[r2SCAN+U+rVV10] monoclinic Br6Cu2Y (C2/c): calculated direct band gap = 0.41 eV
[DFT-HSE06] tetragonal CeCuNTe (P4/nmm): calculated direct band gap = 0.82 eV, calculated band gap with SOC = 0.53 eV, calculated spin-orbit-corrected direct band-gap energy = 0.53 eV